rutile MgF2 in P42/mnm (at 600 K) was studied in r²SCAN, where its phononic part of the thermal conductivity for heat flow along the crystallographic a axis equals 8.4 W/(m·K), its lattice contribution to the b-axis thermal conductivity equals 8.4 W/(m·K) and its κ_L along c equals 13 W/(m·K).
Within r²SCAN, Ca1 P2 Sr1 Zn1 in Cmc21, #36 (temp. 300 K) is found to have a phononic part of the thermal conductivity for heat flow along the crystallographic a axis of 4.3 W/(m·K), a lattice contribution to the b-axis thermal conductivity of 2.4 W/(m·K) and a κ_L along c of 2.9 W/(m·K).
Within r²SCAN, Bi2 Fe1 Pd1 Zr2 in I-42d, #122 (temp. 600 K) is found to have a phononic part of the thermal conductivity for heat flow along the crystallographic a axis of 3.2 W/(m·K), a lattice contribution to the b-axis thermal conductivity of 3.2 W/(m·K) and a κ_L along c of 3.2 W/(m·K).
B6 Cd1 O18 Sr6 Zr1 in R-3, #148 (temp. 300 K) was studied in r²SCAN, where its lattice contribution to the thermal conductivity equals 1.5 W/(m·K), its lattice thermal conductivity without isotope scattering equals 1.5 W/(m·K), its lattice thermal conductivity at a grain size of 100 nm equals 1.3 W/(m·K), its thermal diffusivity α (lattice only) equals 0.64 mm²/s, its heat capacity at constant volume (C_v) equals 2.26 MJ/(m³ K) and its heat-capacity-weighted relative anharmonic linewidth (% of phonon frequency) equals 4.2.